Computed values

When Os on Mg's site in MgO (space group Fm-3m) (charge -1, spin 1/2, about D4h symmetry, nucleus: Mg with 6 O at 2.07 to 2.16 Å, 2.94 Å from the atom with the most spin, mean of 8 alike) is calculated with r2SCAN on HSE06 geometries (remark: the isotropic part lacks core polarization), the A_iso(²⁵Mg) is -1.01 MHz and the anisotropic ²⁵Mg hyperfine coupling constant b (A∥ = a + 2b) is -0.17 MHz. When Mg on Si's site next to P on C's site in 4H-SiC (space group P63mc) (4H polytype, charge +1, spin 1, on the quasi-cubic site of C and the quasi-cubic site of Si, about Cs symmetry, nucleus: Mg with 4 C at 2.02 to 2.44 Å and 1 P at 2.36 Å, part of the defect, 2.11 Å from the atom with the most spin) is calculated with HSE (remark: the isotropic part lacks core polarization), the A_iso(²⁵Mg) is -3.18 MHz and the anisotropic ²⁵Mg hyperfine coupling constant b (A∥ = a + 2b) is -1.47 MHz. We ran r2SCAN on HSE06 geometries on the complex formed by a magnesium dopant on an aluminum site and a magnesium dopant on an aluminum site in α-alumina (space group R-3c, no. 167) (charge 0, spin 1, about Ci symmetry, nucleus: Mg with 6 O at 1.90 to 2.25 Å, part of the defect, 2.01 Å from the atom with the most spin, mean of 2 alike) (remark: the isotropic part lacks core polarization) and found that its A_iso(²⁵Mg) is 2.16 MHz and its anisotropic ²⁵Mg hyperfine coupling constant b (A∥ = a + 2b) is 0.17 MHz.